Relaxed structures from a DFT study of a Si vacancy near the interface of Al2O3 on 4H-SiC(0001)

They can include metastable forms and reference structures, such as a clean host or a free molecule. Learned potentials proposed many of the starting structures, and made any amorphous part.

A periodic cell (Al50C75H4O81Si74, charge -2), relaxed in r2SCAN:
284
Lattice="11.0974 0 0 -0.4268 11.0892 0 0.2194 0.2714 24.2736" pbc="T T T"
C 8.186 0.778 0.123
C 10.333 3.059 0.23
C 7.32 3.723 0.218
C 4.29 4.403 0.155
C 6.499 6.631 0.21
C 0.461 8.169 0.236
C 8.709 8.892 0.203
C 5.599 9.611 0.16
C 0.069 0.073 0.29
C 5.181 1.491 0.314
C 3.449 7.479 0.266
C 2.606 10.437 0.28
C 2.219 2.31 0.386
C 1.305 5.21 0.39
C 9.468 5.954 0.432
Si 6.488 0.235 0.809
Si 8.61 2.499 0.802
Si 5.609 3.245 0.85
Si 4.76 6.169 0.787
Si 6.91 8.381 0.78
Si 0.465 1.818 0.901
Si 7.731 5.432 0.91
Si 1.734 6.988 0.893
Si 3.956 9.168 0.926
Si 0.889 9.875 0.895
Si 9.008 10.653 0.853
Si 3.502 1.036 0.988
Si 2.657 4.03 1.015
Si 9.914 7.679 0.999
Si 10.715 4.72 1.066
C 4.71 6.038 2.638
C 7.096 8.475 2.584
C 6.471 0.282 2.722
C 8.604 2.506 2.732
C 3.773 9.315 2.711
C 3.47 1.066 2.832
C 0.491 1.792 2.789
C 5.613 3.238 2.755
C 7.737 5.449 2.79
C 1.764 6.953 2.787
C 9.896 7.682 2.848
C 0.893 9.914 2.782
C 9.03 10.665 2.751
C 2.614 4.009 2.857
C 10.722 4.725 2.893
Si 7.296 10.112 3.349
Si 1.759 0.542 3.416
Si 9.871 1.286 3.394
Si 6.893 2.001 3.364
Si 3.916 2.786 3.436
Si 8.995 4.223 3.434
Si 6.012 5.005 3.388
Si 3.088 5.768 3.421
Si 8.125 7.2 3.385
Si 2.218 8.684 3.409
Si 10.286 9.426 3.414
Si 4.343 10.874 3.406
Si 0.915 3.496 3.466
Si 0.075 6.465 3.464
C 1.756 0.54 5.311
C 9.866 1.283 5.3
C 6.88 2.01 5.28
C 3.9 2.763 5.325
C 0.91 3.493 5.344
C 9.004 4.23 5.324
C 6.015 4.979 5.293
C 3.041 5.723 5.318
C 0.055 6.457 5.344
C 8.146 7.196 5.291
C 2.179 8.676 5.309
C 10.29 9.424 5.308
C 7.3 10.138 5.268
C 4.32 10.891 5.303
C 5.147 7.925 5.446
Si 6.453 0.276 5.901
Si 3.472 1.028 5.922
Si 0.477 1.766 5.935
Si 8.575 2.506 5.924
Si 5.612 3.259 5.917
Si 2.623 4.002 5.938
Si 10.717 4.729 5.944
Si 7.717 5.479 5.915
Si 4.751 6.24 5.92
Si 1.77 6.954 5.939
Si 9.85 7.694 5.918
Si 6.833 8.413 5.895
Si 3.909 9.143 5.91
Si 0.907 9.899 5.927
Si 8.995 10.64 5.909
C 6.444 0.282 7.803
C 3.461 1.035 7.817
C 0.478 1.766 7.827
C 8.571 2.508 7.822
C 5.611 3.255 7.816
C 2.615 3.99 7.833
C 10.717 4.726 7.834
C 7.734 5.478 7.811
C 4.743 6.193 7.846
C 1.761 6.942 7.835
C 9.863 7.697 7.809
C 6.88 8.428 7.826
C 3.873 9.178 7.846
C 0.904 9.897 7.823
C 9.002 10.648 7.808
Si 8.136 0.776 8.436
Si 5.177 1.526 8.424
Si 2.191 2.266 8.447
Si 10.282 2.993 8.438
Si 9.436 5.979 8.443
Si 0.474 8.168 8.449
Si 8.572 8.921 8.444
Si 10.717 11.121 8.433
Si 7.31 3.769 8.452
Si 4.327 4.482 8.452
Si 1.333 5.217 8.458
Si 6.453 6.701 8.457
Si 3.471 7.442 8.456
Si 5.591 9.645 8.458
Si 2.607 10.405 8.46
C 8.116 0.773 10.343
C 5.174 1.54 10.307
C 10.269 2.98 10.328
C 9.456 5.994 10.324
C 8.575 8.93 10.332
C 10.722 11.11 10.325
C 2.194 2.272 10.368
C 7.32 3.788 10.379
C 4.325 4.472 10.356
C 1.33 5.199 10.372
C 6.467 6.691 10.361
C 3.454 7.434 10.369
C 0.482 8.157 10.355
C 5.583 9.645 10.383
C 2.603 10.42 10.378
Si 0.471 1.753 10.906
Si 8.551 2.494 10.898
Si 5.62 3.256 10.928
Si 10.693 4.722 10.945
Si 8.993 10.648 10.913
Si 6.402 0.284 10.986
Si 3.484 1.06 10.965
Si 2.622 3.994 10.955
Si 7.788 5.529 11.04
Si 4.761 6.207 10.955
Si 1.752 6.913 10.971
Si 9.858 7.716 10.967
Si 6.873 8.412 11.007
Si 3.873 9.157 10.965
Si 0.901 9.879 10.957
H 0.495 1.704 12.383
O 10.597 4.67 12.533
H 4.722 6.178 12.451
O 6.178 0.345 12.624
O 8.428 2.438 12.567
O 5.611 3.191 12.608
O 2.768 4.013 12.644
O 1.829 6.867 12.644
O 9.75 7.891 12.629
O 6.915 8.272 12.611
O 3.742 9.249 12.628
O 0.875 9.686 12.609
O 9.07 10.735 12.553
O 3.631 1.157 12.65
O 8.026 5.676 12.682
Al 4.243 10.828 13.48
Al 4.013 2.907 13.565
Al 9.341 4.141 13.647
Al 8.126 7.426 13.565
Al 9.561 1.065 13.744
Al 2.011 8.496 13.676
Al 10.166 9.446 13.691
Al 6.904 2.366 13.756
Al 2.55 5.438 13.924
O 10.313 2.644 14.133
O 10.478 11.14 14.413
O 7.961 1.035 14.613
O 7.734 3.776 14.603
O 8.702 8.913 14.626
O 2.713 10.16 14.607
O 5.134 1.958 14.65
O 3.934 4.406 14.736
O 2.881 7.099 14.735
O 0.471 8.772 14.785
O 2.026 1.703 14.879
Al 1.093 11.073 14.872
Al 0.696 2.827 15.045
O 1.263 4.573 14.962
O 9.76 5.251 15.047
O 5.155 10.461 15.138
O 7.614 6.826 15.241
Al 7.94 5.145 15.737
Al 6.683 11.187 15.783
Al 0.132 5.51 15.981
Al 3.826 9.625 16.072
Al 8.139 8.39 16.227
Al 4.737 1.395 16.259
Al 4.44 4.41 16.423
Al 2.841 7.177 16.493
O 10.951 2.417 16.625
O 0.976 6.904 16.631
Al 0.368 8.63 16.613
O 0.584 10.693 16.615
O 6.23 4.394 16.766
O 4.532 8.007 16.831
O 6.398 1.392 16.898
O 2.317 8.898 16.852
O 7.359 10.016 16.897
O 3.469 11.133 17.024
O 4.05 2.792 17.146
O 9.696 8.459 17.158
O 8.895 5.092 17.318
O 3.251 5.547 17.271
Al 0.225 0.969 17.553
O 0.346 4.721 17.638
Al 6.838 2.956 17.71
O 7.28 7.447 17.714
Al 10.033 3.591 17.752
Al 1.916 10.459 17.858
O 8.522 2.654 18.091
Al 5.62 7.782 18.227
O 1.842 1.121 18.359
Al 1.877 5.185 18.422
Al 8.648 6.505 18.368
O 9.628 11.248 18.498
Al 3.277 2.128 18.593
O 0.587 9.069 18.598
Al 7.119 10.316 18.686
O 5.531 9.495 18.879
Al 9.904 9.105 18.994
O 10.635 2.625 19.217
O 2.373 3.572 19.204
Al 9.142 1.472 19.398
O 6.15 3.471 19.367
O 9.836 7.248 19.432
O 2.674 10.032 19.367
O 7.372 0.817 19.538
O 4.604 1.191 19.468
O 5.35 6.471 19.535
O 8.17 9.278 19.595
O 1.692 6.446 19.687
Al 4.3 10.469 19.69
O 8.132 5.524 19.761
Al 1.776 8.428 19.841
Al 6.47 5.132 19.959
Al 1.004 2.848 20.114
Al 5.899 2.061 20.475
O 3.392 8.153 20.584
O 10.207 9.78 20.823
Al 9.439 6.285 20.933
O 1.513 1.375 21.015
Al 4.416 6.917 21.116
O 9.617 1.195 21.194
O 0.675 4.183 21.19
Al 1.519 5.802 21.442
Al 8.566 9.197 21.395
O 4.536 10.328 21.442
Al 11.151 0.277 21.489
O 1.356 9.059 21.532
O 4.403 2.554 21.592
O 3.421 5.463 21.593
O 11.035 6.824 21.742
O 8.304 7.409 21.716
O 7.199 2.341 21.789
O 6.461 5.153 21.783
O 5.753 7.893 21.848
O 9.255 4.687 22.012
O 7.31 10.364 21.955
Al 2.954 1.441 22.132
Al 3.027 9.338 22.06
Al 8.272 0.951 22.394
Al 7.659 3.958 22.536
Al 5.79 9.611 22.491
Al 3.929 4.054 22.627
Al 6.903 6.796 22.577
Al 0.06 8.447 22.606
Al 10.85 4.2 22.754
O 2.723 10.959 22.993
O 0.4 0.427 23.135
O 3.516 7.989 23.092
O 9.476 9.172 23.052
O 2.584 2.818 23.174
O 1.242 5.253 23.226
H 5.367 1.748 23.494
H 9.729 6.273 23.618

A periodic cell (Al50C75H4O81Si74, charge -2), relaxed in r2SCAN:
284
Lattice="11.0974 0 0 -0.4268 11.0892 0 0.2194 0.2714 24.2736" pbc="T T T"
C 8.196 0.811 0.136
C 10.348 3.132 0.229
C 7.321 3.751 0.243
C 4.294 4.51 0.219
C 6.494 6.68 0.218
C 0.464 8.243 0.189
C 0.027 0.141 0.325
C 5.184 1.533 0.306
C 2.223 2.372 0.348
C 8.666 8.919 0.342
C 5.619 9.65 0.293
C 2.62 10.416 0.28
C 1.321 5.296 0.408
C 9.472 6 0.441
C 3.504 7.639 0.453
Si 6.519 0.291 0.808
Si 8.629 2.529 0.79
Si 5.606 3.284 0.843
Si 0.919 9.952 0.84
Si 3.464 1.028 0.87
Si 0.467 1.877 0.878
Si 7.741 5.459 0.896
Si 4.779 6.271 0.858
Si 1.748 7.071 0.884
Si 6.852 8.396 0.89
Si 8.995 10.691 0.9
Si 2.655 4.083 1.006
Si 9.933 7.719 0.989
Si 10.728 4.771 1.067
Si 3.948 9.421 1.145
C 6.493 0.307 2.726
C 8.613 2.513 2.736
C 3.442 1.088 2.763
C 0.485 1.809 2.785
C 5.61 3.265 2.756
C 7.753 5.451 2.796
C 1.772 6.971 2.793
C 0.892 9.936 2.764
C 8.97 10.615 2.797
C 2.65 4.056 2.858
C 10.736 4.743 2.9
C 4.855 6.347 2.858
C 9.889 7.692 2.854
C 6.72 8.32 2.859
Si 4.306 10.87 3.197
Si 1.759 0.563 3.387
Si 9.858 1.276 3.395
Si 6.901 2.018 3.364
Si 3.92 2.776 3.412
Si 9.018 4.217 3.432
Si 6.055 4.976 3.417
Si 3.101 5.793 3.443
Si 8.157 7.168 3.434
Si 2.134 8.676 3.433
Si 10.289 9.424 3.425
Si 7.246 10.102 3.411
Si 0.931 3.514 3.462
Si 0.077 6.473 3.474
C 5.439 7.629 3.542
C 5.249 7.838 5.096
C 4.324 10.837 5.182
C 1.765 0.531 5.29
C 9.877 1.272 5.303
C 6.892 1.996 5.278
C 3.917 2.743 5.307
C 0.926 3.487 5.343
C 9.024 4.215 5.328
C 6.052 4.944 5.309
C 3.061 5.715 5.331
C 8.193 7.168 5.321
C 2.193 8.65 5.305
C 10.308 9.41 5.317
C 7.312 10.124 5.3
C 0.077 6.446 5.351
Si 3.941 9.12 5.818
Si 6.449 0.261 5.871
Si 3.486 0.997 5.872
Si 0.49 1.756 5.929
Si 8.588 2.491 5.929
Si 5.627 3.228 5.921
Si 2.638 3.978 5.936
Si 7.75 5.45 5.942
Si 4.784 6.181 5.911
Si 9.889 7.682 5.941
Si 6.899 8.39 5.899
Si 0.919 9.898 5.925
Si 9.017 10.635 5.919
Si 10.734 4.715 5.952
Si 1.78 6.929 5.957
C 6.446 0.268 7.776
C 3.486 1.009 7.776
C 0.493 1.75 7.819
C 8.584 2.494 7.823
C 5.625 3.241 7.813
C 2.633 3.975 7.825
C 10.732 4.711 7.839
C 7.754 5.459 7.826
C 4.77 6.201 7.809
C 1.776 6.925 7.84
C 9.88 7.682 7.82
C 6.879 8.403 7.798
C 3.923 9.133 7.759
C 0.924 9.88 7.813
C 9.018 10.634 7.808
Si 8.145 0.761 8.43
Si 5.187 1.511 8.415
Si 2.211 2.242 8.433
Si 10.296 2.976 8.444
Si 4.343 4.471 8.44
Si 3.487 7.427 8.442
Si 8.587 8.907 8.44
Si 5.608 9.635 8.439
Si 2.638 10.378 8.419
Si 10.736 11.108 8.438
Si 7.324 3.75 8.469
Si 1.346 5.197 8.466
Si 9.455 5.963 8.462
Si 6.474 6.683 8.46
Si 0.489 8.155 8.459
C 8.125 0.759 10.329
C 5.184 1.529 10.29
C 2.211 2.255 10.349
C 10.28 2.964 10.329
C 4.338 4.469 10.34
C 9.466 5.983 10.335
C 3.469 7.426 10.348
C 8.58 8.917 10.323
C 2.626 10.396 10.333
C 10.737 11.095 10.326
C 7.328 3.775 10.392
C 1.337 5.183 10.373
C 6.475 6.683 10.351
C 0.491 8.143 10.356
C 5.595 9.635 10.355
Si 3.499 1.037 10.949
Si 0.488 1.74 10.907
Si 8.56 2.476 10.909
Si 5.622 3.242 10.938
Si 4.771 6.201 10.95
Si 9.002 10.637 10.92
Si 6.411 0.276 10.976
Si 2.634 3.98 10.951
Si 10.697 4.706 10.958
Si 1.764 6.902 10.97
Si 9.863 7.708 10.984
Si 6.88 8.405 11.003
Si 3.89 9.148 10.957
Si 0.924 9.862 10.953
Si 7.793 5.524 11.054
H 0.522 1.704 12.383
H 4.732 6.175 12.442
O 10.576 4.654 12.541
O 6.189 0.343 12.607
O 3.628 1.124 12.623
O 8.432 2.397 12.568
O 5.588 3.163 12.61
O 2.769 4 12.632
O 1.844 6.859 12.634
O 9.742 7.898 12.637
O 6.91 8.28 12.603
O 3.774 9.248 12.608
O 0.917 9.677 12.596
O 9.067 10.726 12.556
O 8.005 5.7 12.686
Al 4.266 10.82 13.496
Al 3.965 2.867 13.586
Al 8.094 7.437 13.602
Al 9.342 4.135 13.689
Al 2.016 8.494 13.687
Al 10.153 9.428 13.734
Al 9.553 1.055 13.764
Al 6.892 2.338 13.759
Al 2.558 5.437 13.937
O 10.311 2.636 14.158
O 10.497 11.133 14.403
O 7.948 1.023 14.624
O 5.09 1.907 14.647
O 7.716 3.772 14.572
O 2.723 10.159 14.589
O 3.91 4.38 14.742
O 2.894 7.106 14.722
O 8.681 8.901 14.657
O 2.045 1.737 14.831
O 0.469 8.742 14.777
O 1.244 4.599 14.941
Al 1.122 11.095 14.861
Al 0.703 2.851 15.063
O 9.73 5.263 15.064
O 5.186 10.42 15.113
O 7.559 6.832 15.267
Al 7.841 5.137 15.74
Al 6.67 11.186 15.82
Al 0.118 5.553 15.96
Al 3.857 9.633 16.077
Al 4.692 1.422 16.294
Al 8.093 8.402 16.294
Al 4.413 4.415 16.44
Al 2.894 7.213 16.489
O 1.018 6.908 16.636
Al 0.402 8.641 16.622
O 0.624 10.695 16.594
O 11.015 2.456 16.653
O 6.204 4.361 16.708
O 4.563 8.059 16.803
O 6.35 1.383 16.888
O 2.33 8.914 16.851
O 7.382 10.054 16.949
O 3.472 11.129 17.01
O 9.713 8.482 17.141
O 4.021 2.809 17.194
O 3.252 5.58 17.247
O 8.762 5.086 17.313
Al 0.271 0.968 17.516
O 0.257 4.786 17.603
Al 6.843 2.931 17.663
Al 9.95 3.631 17.714
O 7.207 7.533 17.812
O 8.515 2.571 17.922
Al 1.948 10.479 17.882
O 1.861 1.126 18.349
Al 1.807 5.299 18.35
Al 8.497 6.451 18.408
Al 5.412 7.842 18.391
O 10.119 0.273 18.495
O 0.613 9.03 18.607
Al 3.219 2.195 18.668
Al 7.171 10.341 18.758
Al 9.952 8.937 18.957
O 5.582 9.606 19.007
O 2.274 3.682 19.128
O 10.419 2.896 19.3
O 6.194 3.394 19.327
Al 9.179 1.508 19.407
O 9.761 7.183 19.402
O 2.621 10.065 19.438
O 5.501 6.272 19.486
O 7.388 0.871 19.563
O 4.546 1.176 19.572
O 3.763 7.927 19.583
O 1.632 6.506 19.651
Al 1.989 8.371 19.74
O 8.362 9.426 19.683
O 8.175 5.393 19.799
Al 4.239 10.426 19.864
Al 6.528 4.987 20.011
Al 0.823 3.205 20.068
Al 5.961 2.013 20.448
Al 4.419 6.892 20.809
Al 9.374 6.253 20.944
O 1.284 1.825 20.965
O 9.653 1.024 21.143
O 0.625 4.495 21.18
O 10.46 9.638 21.16
O 4.378 2.713 21.534
Al 1.471 6.127 21.47
Al 8.57 9.218 21.499
Al 0.322 0.326 21.559
O 3.401 5.644 21.604
O 1.794 8.364 21.596
O 4.336 10.272 21.646
O 8.196 7.404 21.651
O 7.225 2.3 21.812
O 6.453 5.075 21.829
O 10.86 6.851 21.793
O 5.617 7.811 21.776
Al 2.819 1.645 21.877
O 7.189 10.287 22.024
O 1.804 11.061 21.987
O 9.221 4.687 22.073
Al 8.336 0.866 22.375
Al 6.814 6.775 22.533
Al 0.05 8.487 22.476
Al 7.669 3.908 22.565
Al 3.925 4.196 22.602
Al 5.597 9.469 22.625
Al 10.866 4.34 22.749
Al 2.803 9.748 22.653
O 2.598 2.903 23.15
O 11.023 0.536 23.216
O 9.306 9.056 23.198
O 1.256 5.388 23.251
O 3.788 8.366 23.344
H 5.4 1.787 23.484
H 9.736 6.329 23.628

A periodic cell (Al50C75H4O81Si74, charge -2), relaxed in r2SCAN:
284
Lattice="11.0974 0 0 -0.4268 11.0892 0 0.2194 0.2714 24.2736" pbc="T T T"
C 8.17 0.787 0.127
C 7.302 3.756 0.239
C 4.264 4.445 0.237
C 6.44 6.651 0.232
C 5.536 9.621 0.165
C 5.18 1.5 0.342
C 10.312 3.071 0.256
C 3.395 7.488 0.304
C 0.407 8.183 0.272
C 0.072 0.099 0.351
C 2.229 2.297 0.399
C 1.271 5.207 0.405
C 2.584 10.417 0.403
C 9.431 5.982 0.455
Si 6.856 8.403 0.582
C 8.506 8.901 0.577
Si 6.488 0.233 0.816
Si 8.582 2.513 0.808
Si 4.713 6.205 0.842
Si 8.97 10.642 0.843
Si 5.596 3.268 0.864
Si 7.698 5.472 0.931
Si 1.677 6.984 0.918
Si 3.519 1.033 1.023
Si 0.443 1.848 0.951
Si 2.63 4.037 1.025
Si 9.822 7.723 1.009
Si 3.932 9.138 0.992
Si 0.86 9.865 0.951
Si 10.676 4.74 1.079
C 6.513 0.167 2.736
C 8.579 2.539 2.746
C 0.5 1.808 2.824
C 5.598 3.273 2.773
C 7.687 5.594 2.812
C 4.682 6.363 2.821
C 1.71 6.935 2.81
C 0.924 9.908 2.819
C 9.071 10.698 2.769
C 3.505 0.993 2.862
C 2.603 3.993 2.871
C 10.688 4.738 2.909
C 9.888 7.718 2.874
C 3.953 9 2.889
Si 1.768 0.539 3.441
Si 9.861 1.311 3.418
Si 6.891 1.979 3.377
Si 8.949 4.288 3.446
Si 5.985 5.067 3.405
Si 3.024 5.755 3.442
Si 8.114 7.421 3.445
Si 2.19 8.641 3.442
Si 10.312 9.447 3.434
Si 7.426 9.988 3.409
Si 4.384 10.783 3.429
Si 3.913 2.76 3.45
Si 0.896 3.512 3.487
Si 0.023 6.476 3.486
C 4.832 7.815 3.497
C 5.092 7.904 5.105
C 1.747 0.542 5.328
C 9.853 1.298 5.319
C 6.864 2.01 5.287
C 3.886 2.759 5.334
C 8.976 4.245 5.333
C 5.997 4.99 5.304
C 3.004 5.714 5.33
C 8.135 7.212 5.329
C 2.152 8.665 5.329
C 10.28 9.434 5.327
C 7.301 10.151 5.306
C 4.319 10.872 5.316
C 0.888 3.5 5.361
C 0.028 6.46 5.363
Si 6.447 0.283 5.917
Si 3.465 1.024 5.929
Si 8.559 2.516 5.934
Si 5.598 3.261 5.92
Si 7.7 5.489 5.929
Si 4.71 6.225 5.905
Si 9.839 7.706 5.942
Si 6.816 8.422 5.866
Si 3.873 9.134 5.903
Si 0.89 9.903 5.944
Si 8.993 10.655 5.933
Si 0.463 1.772 5.951
Si 2.6 3.994 5.952
Si 10.693 4.734 5.959
Si 1.738 6.945 5.961
C 6.431 0.287 7.809
C 3.454 1.032 7.816
C 0.466 1.766 7.836
C 8.554 2.514 7.828
C 5.596 3.261 7.814
C 2.6 3.989 7.839
C 10.697 4.726 7.842
C 7.714 5.482 7.818
C 4.728 6.219 7.811
C 1.738 6.938 7.846
C 9.844 7.701 7.819
C 6.827 8.423 7.789
C 3.876 9.156 7.813
C 0.893 9.895 7.829
C 8.99 10.653 7.818
Si 8.123 0.782 8.445
Si 5.165 1.532 8.43
Si 10.266 2.993 8.448
Si 4.313 4.489 8.444
Si 8.544 8.922 8.429
Si 2.6 10.398 8.448
Si 10.707 11.122 8.445
Si 2.18 2.263 8.455
Si 7.292 3.773 8.465
Si 1.312 5.213 8.471
Si 9.418 5.98 8.451
Si 6.434 6.704 8.454
Si 3.448 7.439 8.457
Si 0.455 8.168 8.46
Si 5.574 9.652 8.456
C 8.104 0.775 10.341
C 5.162 1.544 10.302
C 10.255 2.978 10.33
C 4.311 4.48 10.345
C 9.438 5.993 10.321
C 6.445 6.697 10.346
C 8.549 8.93 10.313
C 10.712 11.108 10.328
C 2.184 2.268 10.366
C 7.3 3.789 10.386
C 1.312 5.195 10.377
C 3.439 7.433 10.358
C 0.466 8.154 10.351
C 5.568 9.648 10.367
C 2.598 10.41 10.353
Si 0.46 1.752 10.91
Si 8.536 2.496 10.905
Si 5.598 3.256 10.947
Si 0.895 9.874 10.949
Si 8.979 10.647 10.912
Si 6.39 0.288 10.98
Si 3.476 1.05 10.955
Si 2.61 3.993 10.959
Si 10.672 4.721 10.951
Si 7.767 5.535 11.038
Si 4.746 6.211 10.954
Si 1.736 6.911 10.974
Si 9.839 7.716 10.956
Si 6.854 8.416 10.998
Si 3.863 9.154 10.96
H 0.492 1.708 12.383
H 4.713 6.183 12.447
O 10.562 4.671 12.534
O 9.061 10.73 12.546
O 6.173 0.344 12.611
O 3.617 1.126 12.627
O 8.418 2.436 12.564
O 5.569 3.169 12.618
O 2.754 4.004 12.638
O 1.828 6.867 12.637
O 9.739 7.892 12.607
O 6.895 8.285 12.598
O 3.746 9.238 12.614
O 0.889 9.683 12.591
O 7.986 5.703 12.667
Al 8.109 7.432 13.549
Al 4.249 10.821 13.487
Al 3.929 2.84 13.606
Al 9.567 1.048 13.747
Al 9.338 4.115 13.67
Al 2.026 8.491 13.671
Al 10.184 9.43 13.691
Al 6.886 2.355 13.752
Al 2.566 5.43 13.929
O 10.321 2.628 14.125
O 10.521 11.139 14.373
O 7.961 1.024 14.594
O 5.107 1.899 14.646
O 7.727 3.768 14.584
O 8.699 8.911 14.597
O 2.728 10.187 14.574
O 3.915 4.367 14.744
O 2.926 7.086 14.712
O 0.479 8.723 14.742
O 2.081 1.772 14.771
Al 1.142 11.129 14.831
O 1.255 4.59 14.931
Al 0.715 2.852 15.018
O 9.752 5.231 15.057
O 5.187 10.403 15.094
O 7.607 6.817 15.21
Al 7.909 5.137 15.739
Al 6.687 11.163 15.76
Al 0.133 5.512 15.973
Al 3.871 9.611 16.058
Al 8.128 8.366 16.196
Al 4.755 1.409 16.294
Al 4.44 4.396 16.428
Al 2.877 7.162 16.48
O 11.031 2.44 16.602
O 1.016 6.887 16.588
Al 0.423 8.602 16.561
O 0.643 10.726 16.554
O 6.236 4.38 16.704
O 4.559 7.993 16.84
O 2.356 8.894 16.76
O 6.425 1.387 16.876
O 7.331 9.966 16.856
O 3.511 11.121 17.009
O 9.721 8.433 17.067
O 4.052 2.787 17.177
O 8.868 5.073 17.32
O 3.257 5.526 17.271
Al 0.239 0.963 17.514
O 0.338 4.735 17.626
Al 6.889 2.967 17.676
Al 10.058 3.577 17.741
O 7.284 7.407 17.683
Al 1.945 10.44 17.82
O 8.559 2.649 18.04
Al 5.651 7.814 18.239
O 9.936 0.223 18.264
O 1.86 1.092 18.363
Al 1.874 5.151 18.426
Al 8.635 6.471 18.373
O 0.647 9.005 18.462
Al 3.28 2.126 18.646
Al 7.147 10.335 18.645
Al 9.912 9.033 18.825
O 5.534 9.533 18.882
O 10.639 2.616 19.216
O 2.339 3.542 19.23
O 6.254 3.524 19.298
O 2.731 9.986 19.312
Al 9.17 1.445 19.361
O 9.873 7.219 19.382
O 7.417 0.817 19.518
O 4.628 1.257 19.535
O 8.135 9.194 19.495
O 5.354 6.495 19.551
O 1.693 6.411 19.677
Al 4.317 10.539 19.704
O 8.134 5.585 19.815
Al 1.757 8.458 19.82
Al 6.476 5.152 19.992
Al 0.989 2.765 20.158
O 10.244 9.902 20.306
Al 5.943 2.207 20.497
O 3.308 8.111 20.663
Al 9.473 6.345 20.939
O 1.404 1.255 21.028
Al 4.418 6.918 21.113
O 9.657 1.104 21.205
O 0.697 4.134 21.227
Al 8.697 9.29 21.239
Al 1.551 5.777 21.429
O 1.331 9.224 21.511
O 4.506 10.304 21.457
Al 10.639 11.076 21.542
O 4.805 3.017 21.558
O 3.408 5.513 21.654
O 0.012 6.864 21.73
O 7.347 2.385 21.764
O 6.544 5.26 21.818
O 8.426 7.533 21.798
O 5.749 7.908 21.851
O 7.34 10.351 21.927
O 9.283 4.754 22.047
Al 3.035 9.323 22.065
Al 8.302 0.947 22.364
Al 5.813 9.629 22.445
Al 7.674 4 22.537
Al 2.185 1.161 22.598
Al 4.002 4.089 22.624
Al 6.967 6.884 22.57
Al 0.136 8.46 22.617
O 9.928 9.665 22.557
Al 10.848 4.197 22.759
O 3.467 7.992 23.145
O 2.734 10.846 23.149
O 0.581 0.659 23.187
O 2.699 2.746 23.159
O 1.221 5.235 23.248
H 5.33 1.767 23.519
H 9.702 6.292 23.641
